{"formula": "TlCNS", "sg": "Pbcm", "case": "(010) slab, 10.0 Å thick film", "xc": "HSE", "ionization potential [eV]": 6.2}
{"formula": "Mg2HfO4", "sg": "C2/m", "case": "(100) surface, 15.8 Å film", "xc": "LDA", "ionization potential [eV]": 6.6}
{"formula": "NbBi₂NaO₆", "sg": "P2₁/c", "case": "(010) slab, 6.0 Å thick film", "xc": "GGA-PBEsol", "ionization potential [eV]": 6.0}
{"formula": "ordered In₀.₂Ga₀.₈P₀.₂As₀.₈", "sg": "R3m", "case": "(112̄0) slab, 4.0 Å thick film", "xc": "r²SCAN", "ionization potential [eV]": 5.5}
{"formula": "ordered In₀.₂₅Ga₀.₇₅Se₀.₇₅S₀.₂₅", "sg": "Pm", "case": "2D sheet, 1-layer slab", "xc": "PBEsol+D3(BJ)", "ionization potential [eV]": 5.9}
{"formula": "K2Ag2GeS4", "sg": "Fddd", "case": "(001) surface, 20.7 Å film", "xc": "HSE", "ionization potential [eV]": 5.5}
{"formula": "Ba4SbBiO", "sg": "I4mm", "case": "(100) surface, 5.2 Å film", "xc": "HSE", "ionization potential [eV]": 2.4}
{"formula": "SnW₂S₄Se₂", "case": "neutral W monovacancy (next to 3 S and 3 Se) in a sheet, 27 atoms per supercell", "xc": "PBE0@PBE", "remark": "doubtful", "ionization potential [eV]": 6.1}
{"formula": "CrKO₂", "sg": "P6₃/mmc", "case": "(112̄0) slab, 7.6 Å thick film", "xc": "LDA", "remark": "not the ground state", "ionization potential [eV]": 1.7}
{"formula": "Cs₂GeBr₆", "sg": "Fm3̄m", "case": "(111) slab, 12.3 Å thick film", "xc": "BLYP+D3(BJ)", "ionization potential [eV]": 5.6}
{"formula": "ScAsSe", "sg": "Pnma", "case": "(001) slab, 9.0 Å thick film", "xc": "TASK", "ionization potential [eV]": 4.6}
{"formula": "SrOsO3", "sg": "C2/m", "case": "(001) surface, 12.3 Å film", "xc": "GGA-PBEsol", "ionization potential [eV]": 4.2}
{"formula": "BiInCsH", "sg": "P3m1", "case": "(112̄0) slab, 4.8 Å thick film", "xc": "HSE", "ionization potential [eV]": 4.0}
{"formula": "In₅NP₄", "sg": "R3m", "case": "(112̄0) slab, 6.1 Å thick film", "xc": "GGA-PBEsol", "ionization potential [eV]": 5.1}
{"formula": "RaF2", "sg": "Fm-3m", "case": "(110) surface, 4.5 Å film", "xc": "HSEsol", "ionization potential [eV]": 8.0}
{"formula": "ordered TlBr₀.₈I₀.₂", "sg": "C2/m", "case": "(100) slab, 20.3 Å thick film", "xc": "GGA-PBEsol", "ionization potential [eV]": 5.2}
{"formula": "Hf3S2SeTe3", "sg": "R3", "case": "sheet, 1 layer", "xc": "mBEEF", "ionization potential [eV]": 5.1}
{"formula": "AuY₂P₂O", "sg": "C2/m", "case": "(110) slab, 3.8 Å thick film", "xc": "GGA-PBEsol", "ionization potential [eV]": 5.2}
{"formula": "Cu₂MgGeSe₄", "sg": "I4̄2m", "case": "(100) slab, 11.4 Å thick film", "xc": "r²SCAN", "ionization potential [eV]": 5.9}
{"formula": "NiRb₂H₄", "sg": "I4/mmm", "case": "(100) slab, 5.9 Å thick film", "xc": "r²SCAN", "ionization potential [eV]": 3.1}
{"formula": "RaLi₂SiS₄", "sg": "I4̄2m", "case": "(100) slab, 9.9 Å thick film", "xc": "GGA-PBEsol", "ionization potential [eV]": 5.9}
{"formula": "AlCuSTe", "sg": "Cc", "case": "(010) slab, 11.9 Å thick film", "xc": "HSE03", "ionization potential [eV]": 5.7}
{"formula": "Zn₃SSe₂", "sg": "I4̄m2", "case": "(100) slab, 3.9 Å thick film", "xc": "GGA-PBEsol", "ionization potential [eV]": 5.8}
{"formula": "ordered Zr₀.₇₅Ti₀.₂₅SSe", "case": "2D sheet", "xc": "BLYP", "remark": "doubtful", "ionization potential [eV]": 5.3}